Calculations on Fe9O10 (space group P-1, No. 2) with r²SCAN+U yield an average second-order on-site IFC of Fe atoms of 166 N/m and an average second-order on-site IFC of O atoms of 152 N/m.
With HSE, we obtain for La2Ti2SiO9 (space group C2/m) an electronic dielectric constant of 4.18, a refr. index of 2.04, a linear birefringence of 0.116, a below-gap reflectance of 0.118 and an electronic polarizability of 21.5 Å³ per formula unit.